crystal; case; method; remark; Mo 3d5/2 core-level binding energy relative to E_F (calibrated against one experimental peak) [eV]; ΔE_B(Mo 3d5/2) relative to the substrate line [eV]
clean Mo(110); "surface Mo atom (bonded to 10 Mo, and to Cl and Mo of the adsorbate; 0.1 Å above the adsorbate-free surface's top heavy atom; one of 2 alike) beside the adsorbed product of the step MoOCl4 → MoOCl3* + Cl*, adsorption density 0.89 nm⁻²"; RPBE ΔSCF on r2SCAN+rVV10 geometries; "its lab check passed, but had no case like this; the product may have lower forms"; 227.77; -0.12